| Crystal | Space group | Case | Theory | Result |
|---|---|---|---|---|
| high-pressure hexagonal Li<sub>2</sub>CO<sub>3</sub> | - | - | r²SCAN | mean Bader charge (Li) 0.91 e; mean Bader charge (C) 2.34 e; mean Bader charge (O) -1.39 e |
| CsIn<sub>2</sub>VCl<sub>6</sub> | P2<sub>1</sub>/c | - | r²SCAN+U+rVV10 | magnetic moment 0.20 μB/atom |
| Na<sub>2</sub>PuO<sub>2</sub>Cl<sub>4</sub> | C2/m | - | r²SCAN | hole mass (along b) 1.2 m_e; hole mass (at 10° from the normal to the bc plane) 5.7 m_e; hole mass (at 10° from c) 12 m_e |
| Rb2PdF6 | Fm-3m | - | r²SCAN | mean Bader basin volume (Rb) 24.8 Å³; mean Bader basin volume (Pd) 10.1 Å³; mean Bader basin volume (F) 15.5 Å³ |
| MgRhPdCu | F-43m | - | r²SCAN | shear modulus 47.6 GPa; Young's modulus 129 GPa; Poisson ratio 0.36; density 8.86 g/cm³; hydrostatic bulk modulus 150 GPa; universal anisotropy index 4.3 |
| ZrMo<sub>2</sub>O<sub>8</sub> | P-3m1 | - | r²SCAN+rVV10 | electron density of states mass 2.4 m_e; effective density of conduction states at 300 K 9.1e+19 per cm³; distance to the next conduction band 0.00 eV; hole mass 3.9 m_e; hole density of states mass 12 m_e; effective density of valence states at 300 K 1e+21 per cm³ |
| C<sub>13</sub>H<sub>17</sub>NO<sub>3</sub>S<sub>3</sub> | P-1 | - | r²SCAN+rVV10 | volume 9.5 Å³/atom |
| ScHfPt<sub>6</sub> | P4/mmm | - | r²SCAN | shear modulus 106 GPa; Young's modulus 276 GPa; Poisson ratio 0.30; density 18.2 g/cm³; hydrostatic bulk modulus 234 GPa; universal anisotropy index 0.34 |
| PuMgRuRh | F-43m | 99Ru Mössbauer spectrum | r²SCAN | isomer shift against Ru metal (Ru) -0.41 mm/s; quadrupole coupling (Ru) 0.00 mm/s |
| Pd<sub>2</sub>TeO<sub>6</sub> | P4<sub>2</sub>/mnm | - | r²SCAN | field gradient Vzz (Te) -1.22 ×10²¹ V/m²; field gradient's asymmetry (Te) 0.72 |
| Fr<sub>3</sub>La(PO<sub>4</sub>)<sub>2</sub> | P-3m1 | - | r²SCAN | formation energy -2.72 eV/atom |
| Mn<sub>4</sub>(PO<sub>4</sub>)<sub>3</sub> | P-1 | - | r²SCAN+U | electron effective mass 14.00 m_e |
| Ba<sub>2</sub>Sr<sub>2</sub>Bi<sub>2</sub>O | I4/mmm | - | r²SCAN+rVV10 | quadrupole coupling size (Sr) 68.2 MHz; highest NQR line (Sr) 11.4 MHz; field gradient Vzz (Bi) -0.29 ×10²¹ V/m²; field gradient's asymmetry (Bi) 0.00; quadrupole coupling size (Bi) 3.00 MHz; highest NQR line (Bi) 0.500 MHz |
| HfCoRhSn | F-43m | - | r²SCAN | colour CIELAB (L*) 78; colour CIELAB (a*) -10; colour CIELAB (b*) 10; colour CIELAB (C*) 14 |
| V<sub>2</sub>FeRh | Pmma | - | r²SCAN | electrons per atom (filled shells, V 3d) 3.9; band centre from the Fermi level (filled shells, V 3d) -2.31 eV; electrons per atom (filled shells, Fe 3d) 6.7; band centre from the Fermi level (filled shells, Fe 3d) -3.10 eV; electrons per atom (filled shells, Rh 4d) 8.3; band centre from the Fermi level (filled shells, Rh 4d) -3.47 eV |
| Co<sub>2</sub>N | Pbcn | - | r²SCAN | nearest neighbours (Co–N) 1.87 Å |
| Tl<sub>2</sub>CuRhBr<sub>6</sub> | Fm-3m | - | r²SCAN+rVV10 | electrons per atom (filled shells, Tl 6s) 2.0; band centre from the valence band top (filled shells, Tl 6s) -3.77 eV; electrons per atom (filled shells, Tl 6p) 0.8; electrons per atom (filled shells, Cu 3d) 9.7; band centre from the valence band top (filled shells, Cu 3d) -1.30 eV; electrons per atom (filled shells, Rh 4d) 7.9 |
| Sc3InB4 | Pmmm | - | r²SCAN | permittivity at 633 nm (ε1) 3.2; permittivity at 633 nm (ε2) 14 |
| Hf<sub>3</sub>As | C2/c | - | r²SCAN | states at the Fermi level per eV per atom of its element (Hf 5d) 0.59; states at the Fermi level per eV per atom of its element (As 4s) 0.009; states at the Fermi level per eV per atom of its element (As 4p) 0.051 |
| C4H6MnO5 | Pna21 | - | r²SCAN+U+rVV10 shifted to the HSE06 gap | onset of direct absorption at 1 per μm 5.12 eV; theoretical onset above band gap 0.25 eV; onset of direct absorption at 10 per μm 6.71 eV; direct absorption at 589 nm 0.00 per μm; efficiency of an ideal solar cell 0.5 μm thick by direct absorption 0.0 % |
| V<sub>2</sub>Mo<sub>2</sub>Al | C2/m | - | r²SCAN | elastic constant (C11) 312 GPa; elastic constant (C12) 125 GPa; elastic constant (C13) 125 GPa; elastic constant (C22) 299 GPa; elastic constant (C23) 167 GPa; elastic constant (C33) 284 GPa |
| Ba<sub>3</sub>Pd<sub>2</sub>Sb<sub>4</sub> | C2/m | - | r²SCAN+rVV10 | colour CIELAB (L*) 70; colour CIELAB (a*) 0.00; colour CIELAB (b*) 0.00; colour CIELAB (C*) 1 |
| SrEu2V2O8 | R-3m | - | r²SCAN | mean Bader charge (Sr) 1.68 e; mean Bader charge (Eu) 1.71 e; mean Bader charge (V) 2.20 e; mean Bader charge (O) -1.19 e |
| SrInSn<sub>3</sub> | Pnma | - | r²SCAN | theoretical band gap with spin-orbit coupling 0.00 eV |